First-principles data

| compound | case | functional | remark | result |
|---|---|---|---|---|
| H-terminated Si0.5Ge0.5(100)-(2×1), one H per dimer atom, with added O at 19.6 nm⁻² | recoil ejection of SiO from the surface, kick along the outward normal to the group SiO as a whole with ligands that it shared with its neighbours, which has 2 Si-O, 1 Si-Ge and 1 O-Si bonds to the surface and whose Si lies 4.75 Å below the highest atom, 1.22 nm² cell at 0 K, one trajectory after a recoil of 16.37 eV | r2SCAN molecular dynamics | may be off, as the trajectory didn't conserve energy well | vertical displacement of SiO at 121.59 fs 3.52 angstrom; vertical displacement of SiO at 154.59 fs 4.01 angstrom; vertical displacement of SiO at 192.09 fs 4.52 angstrom; vertical displacement of SiO at 229.59 fs 5.02 angstrom; vertical displacement of SiO at 265.59 fs 5.51 angstrom |
| initially bare β-Si3N4(10-10), then modified (2 N replaced by 3 O: 3.0 per nm²) | recoil ejection of SiO from the surface, kick along the outward normal to the group SiO as a whole with ligands that it shared with its neighbours, which has 1 Si-N, 2 Si-O and 1 O-Si bonds to the surface and whose Si lies 1.04 Å below the highest atom, 1.32 nm² cell at 0 K, one trajectory after a recoil of 20.83 eV | r2SCAN molecular dynamics | - | vertical displacement of SiO at 5.82 fs 0.53 angstrom; vertical displacement of SiO at 12.78 fs 1.05 angstrom; vertical displacement of SiO at 20.83 fs 1.52 angstrom; vertical displacement of SiO at 32.38 fs 2.04 angstrom; vertical displacement of SiO at 46.4 fs 2.54 angstrom; vertical displacement of SiO at 63.45 fs 3.04 angstrom |